| Formula | Method | r(Re–I) for the bond formed in the first product [Å] | Mayer bond order of the first product's new rhenium–iodine bond | q<sub>Hirshfeld</sub>(Re) in product 1 [e] | Interatomic distance R(Si-F) of the newly created bond in the second product [Å] | Mayer bond order of the new Si-F bond in the second product | net charge on Si in the second product from Hirshfeld population analysis [e] |
|---|---|---|---|---|---|---|---|
| gas-phase ligand-exchange reaction ReF<sub>6</sub> + SiH<sub>2</sub>I<sub>2</sub> → ReF<sub>5</sub>I + SiH<sub>2</sub>FI | ωB97X-D3(BJ) | 2.56 | 1.31 | 0.77 | 1.60 | 1.11 | 0.39 |